Computed values

## Ca1 Ga2 Li1 (F-43m, cubic)
PBE results
volume: 20.1 Å³ per atom

## HfSi2N4 (Pm), -3% uniaxial strain along [010]
PET-OMat-S (machine-learned potential) results
volume: 12.1 Å³ per atom